Relaxed structures from a DFT study of one He atom in amorphous Y2Si2O7

They can include metastable forms, forms that only their symmetry keeps from distorting, and reference structures, such as a clean host or a free molecule. Many lattices were held, and may come from another functional. Learned potentials proposed many of the starting structures, and made any amorphous part.

A cell of the film with one added He (1 He, 70 O, 20 Si and 20 Y atoms), relaxed in r2SCAN+rVV10:
111
Lattice="11.2853 0.0111 -0.2338 0.0026 11.2191 -0.3618 -0.2313 -0.3634 11.5603" pbc="T T T"
O 8.762 10.002 -0.112
O 2.842 10.118 -0.125
Y 9.17 2.868 0.005
O 11.213 9.217 0.014
Y 7.183 0.121 0.096
Y 8.411 6.375 0.176
Si 4.466 2.505 0.506
Y 1.538 3.045 0.726
O 5.349 1.184 1.042
O 10.439 6.105 1.05
O 8.262 4.401 1.295
Y 5.805 7.955 1.324
Si 2.295 10.768 1.264
O 1.362 0.856 1.422
O 8.483 1.369 1.461
O 10.792 3.333 1.519
Y 1.012 7.478 1.513
O 6.019 10.165 1.489
Y 10.505 0.114 1.632
O 6.347 5.935 1.747
O 3.741 7.253 1.711
O 8.139 7.979 1.73
O 3.596 2.972 1.793
Si 10.99 4.871 1.977
O 1.328 5.093 2.063
O 1.439 9.724 2.2
Si 5.13 0.178 2.375
Si 7.111 4.694 2.406
O 3.565 -0.077 2.608
O 8.868 10.509 2.59
Si 8.838 8.935 2.845
O 6.332 3.387 2.929
O 10.42 8.403 3.045
Si 3.586 6.805 3.239
O 10.675 5.182 3.549
O 11.007 1.092 3.577
O 2.049 7.302 3.617
Y 7.963 1.249 3.66
O 5.648 0.839 3.754
Y 4.33 3.23 3.833
O 7.842 5.249 3.837
O 3.623 5.282 3.827
O 4.747 7.6 4.119
O 1.846 2.953 4.297
O 8.092 8.533 4.256
Y 1.102 9.309 4.351
Y 9.499 6.796 4.545
Y 1.446 5.273 4.622
Si 0.889 1.704 4.716
O 8.411 2.956 5.147
O 3.138 9.396 5.082
O 1.847 0.478 5.302
Si 7.815 4.452 5.291
O 8.343 0.166 5.537
Si 4.314 8.369 5.502
O 0.319 7.319 5.569
O 6.264 4.342 5.779
Y 4.11 0.127 5.916
O 4.731 2.295 5.959
O 5.476 9.401 5.989
O 0.062 2.131 6.179
O 8.656 5.465 6.247
Y 7.681 9.574 6.273
O 9.465 8.122 6.5
O 0.329 9.716 6.475
O 0.883 4.703 6.573
O 3.718 7.287 6.582
Si 11.115 8.236 6.602
Y 8.887 1.64 6.922
Si 5.585 3.341 6.887
Si 0.509 3.352 7.266
Y 1.132 0.437 7.565
O 6.841 2.563 7.718
O 3.191 0.036 7.804
O 10.326 3.458 7.853
O 4.707 4.122 7.927
O 7.342 0.114 7.999
O 1.632 2.629 8.178
Y 9.158 6.651 8.205
Si 3.56 7.283 8.222
O 10.293 0.7 8.312
O 0.093 7.618 8.289
O 7.431 8.091 8.366
O 2.929 8.688 8.739
Si 6.621 1.288 8.839
O 2.642 6.043 8.783
O 5.041 7.186 8.816
O 5.065 1.187 9.169
O 10.095 9.636 9.303
Y 3.614 3.093 9.408
Si 10.394 4.062 9.405
O 0.133 5.291 9.426
Si 6.211 8.109 9.463
Y 3.668 10.741 9.514
O 1.018 -0.295 9.746
Si 10.679 -0.013 9.697
O 8.925 4.638 9.803
O 5.688 9.634 9.844
Si 1.649 5.575 10.011
Y 1.114 8.716 9.954
O 7.47 1.465 10.212
O 9.317 7.303 10.284
O 10.905 3.003 10.463
O 2.182 4.225 10.695
Si 9.622 8.821 10.67
O 6.527 7.345 10.88
He 4.385 5.771 11.015
O 1.495 6.817 11.027
O 10.187 0.595 11.089
O 3.072 1.495 11.05
O 5.022 3.193 11.197

A cell of the film with one added He (1 He, 70 O, 20 Si and 20 Y atoms), relaxed in r2SCAN+rVV10:
111
Lattice="11.2853 0.0111 -0.2338 0.0026 11.2191 -0.3618 -0.2313 -0.3634 11.5603" pbc="T T T"
O 8.751 10 -0.125
O 2.841 10.121 -0.123
Y 9.176 2.864 0.013
O 11.204 9.218 0.014
Y 7.178 0.122 0.1
Y 8.4 6.36 0.169
Si 4.469 2.509 0.523
Y 1.545 3.05 0.732
O 10.435 6.096 1.029
O 5.349 1.186 1.056
O 8.264 4.393 1.305
Y 5.814 7.96 1.325
Si 2.296 10.771 1.265
O 1.369 0.864 1.424
O 8.483 1.362 1.468
O 10.796 3.327 1.524
Y 0.99 7.483 1.507
O 6.03 10.174 1.511
Y 10.514 0.111 1.633
O 3.749 7.261 1.684
O 8.146 7.979 1.714
O 3.596 2.966 1.811
O 6.355 5.94 1.754
Si 10.985 4.871 1.967
O 1.323 5.096 2.058
O 1.425 9.735 2.197
O 3.568 11.131 2.253
Si 5.129 0.181 2.39
Si 7.113 4.695 2.413
O 8.889 10.497 2.593
Si 8.851 8.92 2.836
O 6.328 3.392 2.937
O 10.431 8.381 3.029
Si 3.584 6.812 3.21
O 10.67 5.192 3.535
O 11.009 1.093 3.578
O 2.049 7.311 3.595
Y 7.965 1.236 3.661
O 5.635 0.848 3.771
Y 4.337 3.243 3.847
O 7.844 5.245 3.846
O 3.624 5.289 3.787
O 4.736 7.612 4.103
O 8.107 8.516 4.249
O 1.834 2.969 4.317
Y 1.098 9.319 4.35
Y 1.439 5.282 4.606
Y 9.511 6.788 4.558
Si 0.881 1.712 4.723
O 8.412 2.947 5.148
O 3.132 9.41 5.082
O 1.848 0.495 5.311
Si 7.82 4.444 5.297
O 8.332 0.147 5.533
Si 4.308 8.379 5.488
O 0.334 7.352 5.562
O 6.27 4.331 5.794
Y 4.109 0.14 5.918
O 4.724 2.311 5.994
O 5.474 9.406 5.977
O 0.035 2.124 6.181
He 3.239 4.721 6.263
O 8.657 5.459 6.255
Y 7.678 9.558 6.271
O 0.72 4.735 6.523
O 9.473 8.121 6.505
O 0.329 9.738 6.482
O 3.716 7.3 6.575
Si 11.123 8.253 6.604
Y 8.901 1.619 6.915
Si 5.618 3.328 6.917
Si 0.461 3.374 7.248
Y 1.137 0.463 7.573
O 6.875 2.522 7.711
O 3.197 0.067 7.815
O 10.298 3.439 7.872
O 7.363 0.081 8.016
O 4.808 4.109 8.01
O 1.634 2.691 8.131
Y 9.172 6.643 8.204
Si 3.552 7.294 8.215
O 10.302 0.703 8.32
O 0.105 7.624 8.286
O 7.427 8.071 8.368
O 2.925 8.698 8.733
Si 6.645 1.263 8.846
O 2.63 6.046 8.759
O 5.028 7.182 8.814
O 5.092 1.171 9.193
O 10.103 9.635 9.303
Y 3.629 3.09 9.422
Si 10.393 4.052 9.416
O 0.131 5.281 9.416
Si 6.205 8.093 9.464
Y 3.674 10.741 9.52
Si 10.684 -0.013 9.703
O 1.025 -0.286 9.751
O 8.928 4.625 9.829
O 5.687 9.618 9.855
Si 1.649 5.577 10
Y 1.113 8.722 9.956
O 7.492 1.455 10.218
O 9.313 7.299 10.281
O 10.92 2.998 10.471
O 2.195 4.236 10.689
Si 9.615 8.819 10.666
O 6.508 7.316 10.878
O 1.483 6.819 11.017
O 10.192 0.591 11.095
O 3.08 1.5 11.059
O 5.022 3.204 11.218

A cell of the film with one added He (1 He, 70 O, 20 Si and 20 Y atoms), relaxed in r2SCAN+rVV10:
111
Lattice="11.2853 0.0111 -0.2338 0.0026 11.2191 -0.3618 -0.2313 -0.3634 11.5603" pbc="T T T"
O 2.846 10.139 -0.158
O 8.753 9.975 -0.11
Y 7.202 0.119 0.042
Y 9.159 2.876 -0.018
O 11.211 9.226 0.028
Y 8.4 6.363 0.175
Si 4.478 2.571 0.445
Y 1.537 3.05 0.708
O 5.409 1.277 0.963
O 10.428 6.105 1.053
Si 2.284 10.813 1.213
O 1.291 0.849 1.342
O 8.263 4.39 1.293
Y 5.816 7.968 1.303
O 8.477 1.369 1.445
O 5.963 10.211 1.367
O 10.785 3.327 1.504
Y 1.012 7.475 1.523
Y 10.467 0.126 1.609
O 3.606 3.023 1.735
O 6.376 5.949 1.721
O 3.791 7.193 1.721
O 8.137 7.988 1.728
Si 10.98 4.864 1.97
O 1.317 5.092 2.056
O 1.539 9.724 2.191
Si 5.129 0.258 2.269
Si 7.111 4.7 2.399
O 3.543 0.145 2.476
O 8.845 10.517 2.583
Si 8.844 8.943 2.839
O 6.321 3.402 2.921
O 10.433 8.425 3.026
He 4.303 9.373 2.956
Si 3.607 6.746 3.246
O 10.67 5.169 3.544
O 11.055 1.023 3.571
Y 7.932 1.257 3.64
O 2.073 7.282 3.607
O 5.658 0.844 3.677
Y 4.308 3.173 3.796
O 3.606 5.22 3.82
O 7.847 5.257 3.825
O 4.75 7.493 4.188
O 1.848 2.93 4.276
O 8.108 8.536 4.254
Y 1.127 9.318 4.335
Y 9.507 6.795 4.535
Y 1.444 5.257 4.611
Si 0.911 1.674 4.711
O 8.415 2.958 5.125
O 3.155 9.367 5.096
O 1.883 0.469 5.317
Si 7.82 4.455 5.276
O 8.298 0.168 5.52
O 0.326 7.315 5.548
Si 4.309 8.317 5.53
O 6.27 4.346 5.759
O 4.763 2.259 5.924
Y 4.131 0.092 5.972
O 5.48 9.346 6.011
O 0.062 2.115 6.158
O 8.666 5.463 6.235
Y 7.684 9.565 6.272
O 9.478 8.118 6.496
O 0.34 9.711 6.454
O 0.868 4.694 6.561
O 3.679 7.259 6.61
Si 11.13 8.23 6.586
Si 5.58 3.339 6.847
Y 8.868 1.637 6.899
Si 0.497 3.339 7.246
Y 1.121 0.428 7.568
O 6.837 2.583 7.698
O 3.17 -0.007 7.819
O 10.317 3.444 7.84
O 4.669 4.124 7.854
O 7.314 0.123 7.983
O 1.618 2.62 8.162
Y 9.178 6.646 8.199
Si 3.552 7.263 8.247
O 10.261 0.661 8.276
O 0.118 7.615 8.273
O 7.439 8.07 8.358
Si 6.601 1.312 8.813
O 2.643 6.017 8.809
O 5.043 7.16 8.814
O 2.936 8.671 8.769
O 5.041 1.212 9.119
O 10.085 9.605 9.299
Y 3.592 3.136 9.369
Si 10.389 4.044 9.394
O 0.115 5.287 9.422
Si 6.212 8.094 9.447
Y 3.681 10.745 9.518
O 0.983 -0.292 9.744
Si 10.64 -0.032 9.675
O 8.921 4.612 9.806
O 5.698 9.627 9.806
Si 1.627 5.575 10.024
Y 1.109 8.726 9.953
O 7.442 1.493 10.187
O 9.329 7.282 10.288
O 10.905 2.977 10.442
O 2.157 4.225 10.703
Si 9.623 8.801 10.678
O 6.519 7.336 10.871
O 10.103 0.577 11.047
O 3.083 1.521 11.017
O 1.472 6.822 11.032
O 5 3.277 11.126

A cell of the film with one added He (1 He, 70 O, 20 Si and 20 Y atoms), relaxed in r2SCAN+rVV10:
111
Lattice="11.2853 0.0111 -0.2338 0.0026 11.2191 -0.3618 -0.2313 -0.3634 11.5603" pbc="T T T"
O 8.739 10.009 -0.115
O 2.832 10.141 -0.107
Y 9.171 2.875 0.022
O 11.197 9.244 0.041
Y 7.174 0.137 0.102
Y 8.403 6.373 0.184
Si 4.466 2.528 0.527
Y 1.539 3.062 0.749
O 5.349 1.206 1.061
O 10.423 6.104 1.076
O 8.258 4.4 1.313
Y 5.807 7.961 1.325
Si 2.292 10.788 1.283
O 1.36 0.876 1.444
O 8.479 1.374 1.476
O 10.79 3.335 1.542
Y 0.979 7.491 1.545
O 6.009 10.176 1.491
Y 10.506 0.128 1.646
O 3.754 7.244 1.736
O 8.138 7.992 1.73
O 3.593 2.99 1.813
O 6.356 5.948 1.757
Si 10.982 4.873 2.003
O 1.319 5.106 2.087
O 1.437 9.741 2.218
Si 5.131 0.191 2.389
Si 7.108 4.703 2.423
O 3.564 -0.056 2.624
O 8.88 10.511 2.603
O 6.321 3.404 2.949
Si 8.844 8.936 2.85
O 10.426 8.397 3.047
Si 3.587 6.81 3.262
O 11.004 1.103 3.598
O 10.671 5.182 3.576
O 2.05 7.315 3.633
Y 7.971 1.251 3.677
O 5.66 0.838 3.77
Y 4.323 3.243 3.852
O 3.617 5.289 3.857
O 7.842 5.258 3.853
O 4.749 7.603 4.143
O 1.842 2.967 4.316
O 8.101 8.538 4.264
Y 1.108 9.324 4.368
Y 1.444 5.288 4.646
Y 9.501 6.802 4.565
Si 0.886 1.717 4.734
O 3.148 9.419 5.077
O 8.405 2.964 5.165
O 1.848 0.493 5.32
Si 7.814 4.462 5.308
Si 4.308 8.381 5.515
O 8.353 0.17 5.555
O 0.322 7.331 5.583
O 6.263 4.36 5.8
Y 4.118 0.139 5.934
O 4.736 2.307 5.972
O 5.475 9.401 6.014
O 0.062 2.143 6.198
O 8.658 5.472 6.265
Y 7.683 9.58 6.288
O 9.472 8.133 6.514
O 0.339 9.727 6.492
O 0.877 4.717 6.596
O 3.672 7.308 6.585
Si 11.122 8.247 6.617
Y 8.883 1.65 6.94
Si 5.582 3.357 6.902
Si 0.506 3.363 7.286
Y 1.135 0.452 7.582
O 6.835 2.58 7.737
O 3.194 0.046 7.82
O 10.322 3.463 7.873
O 4.698 4.138 7.938
O 7.33 0.129 8.007
O 1.63 2.643 8.2
Y 9.171 6.661 8.223
Si 3.556 7.304 8.228
O 10.29 0.706 8.325
O 0.101 7.629 8.304
O 7.454 8.112 8.38
O 2.65 6.069 8.824
O 5.061 7.21 8.763
O 2.93 8.702 8.768
Si 6.617 1.304 8.854
O 5.065 1.203 9.199
O 10.099 9.643 9.319
Y 3.614 3.122 9.434
Si 10.395 4.068 9.423
O 0.135 5.296 9.433
Si 6.218 8.114 9.46
Y 3.666 10.757 9.533
Si 10.678 -0.003 9.711
O 1.017 -0.28 9.762
O 8.927 4.643 9.823
O 5.685 9.632 9.859
Si 1.641 5.595 10.036
Y 1.106 8.733 9.977
O 7.475 1.479 10.221
O 9.327 7.308 10.304
O 10.91 3.014 10.484
O 2.187 4.253 10.725
Si 9.613 8.831 10.686
O 6.519 7.324 10.868
He 3.918 7.48 11.006
O 10.183 0.603 11.102
O 3.073 1.518 11.07
O 1.451 6.831 11.055
O 5.016 3.225 11.221
